Calculated properties

Q: What does HSE06 hybrid DFT give for Zr3RhNi2Ga3 intermetallic in No. 189?
A: The density of states within about 0.2 eV of the Fermi level is 0.354 states/eV per atom.

Task: estimate the DFT (PBEsol) result for Cd substituting for Al in Mg3Ag4Al in R-3m (1 in 4).
Answer: substitution energy 0.09 eV

Q: What does SevenNet-0 (machine-learned potential) give for Mn2GeSe4 in No. 121 (remark: not the ground state; without LO-TO splitting)?
A: The highest zone-center phonon is 239 cm-1.

Task: estimate the PET-OMat-S (machine-learned potential) result for an Ag(Ga) center in D03 Fe3Ga (1 in every 8 substituted).
Answer: substitution energy 2.01 eV

Q: What does r2SCAN meta-GGA give for a Ru(Sn) center in stannite Cu2ZnSnS4 (1 in every 4 substituted)?
A: The lattice constant a is 5.373 Å, the lattice constant c is 10.74 Å, the mean distance from the doped site to its 4 nearest neighbours is 2.258 Å and the change in volume per atom is -2.207 %.

Task: estimate the r2SCAN meta-GGA result for a sheet of ZrSnS2Te2 in No. 6 (3 layers thick).
Answer: density of states within about 0.2 eV of the Fermi level 0.250 states/eV per atom

Task: estimate the r2SCAN meta-GGA result for the francium arsenide Fr2As3 in No. 69.
Answer: electron effective mass 0.46 m_e

Q: What does HSE12s give for the (110) surface of WFe5Al4 in P4/mmm (8.1 Å film)?
A: The density of states within about 0.2 eV of the Fermi level is 0.314 states/eV per atom, the spin polarisation near the Fermi level is -7.72 % and the largest spin moment on one atom is 3.241 μB.

Q: What does r2SCAN+SOC give for Ru substituting for Hf in HfWSi in Pnma (1 in 8)?
A: The density of states within about 0.4 eV of the Fermi level is 0.395 states/eV per atom.

Task: estimate the r2SCAN meta-GGA result for the (010) surface of In4NP2As in Cm (4.0 Å film).
Answer: ionization potential 5.64 eV

Task: estimate the DFT-LDA result for LaAgOSe in No. 129.
Answer: elastic Debye temperature 291.8 K

Q: What does DFT (PBEsol) give for Au3Cu2Zn3 intermetallic in No. 189?
A: The density of states within about 0.2 eV of the Fermi level is 0.276 states/eV per atom.

Q: What does DFT (PBEsol) give for the (100) surface of HfPd5Cu2 intermetallic in No. 139 (8.0 Å thick)?
A: The density of states within about 0.2 eV of the Fermi level is 0.235 states/eV per atom.

Q: What does PET-MAD-S 1.6 (machine-learned potential) give for W2Ir3RhAl2 intermetallic in No. 107?
A: The transverse speed of sound in a polycrystal is 2.998 km/s and the elastic Debye temperature is 408.8 K.

Task: estimate the DFT (PBEsol) result for a Te(Se) center in a sheet of Mg2SeI2 (1 in every 7 substituted).
Answer: substitution energy 0.89 eV

Task: estimate the HSEsol result for the (110) surface of lithium calcium cobalt hydride LiCaCoH6 in No. 216 (9.4 Å thick).
Answer: electron affinity 2.33 eV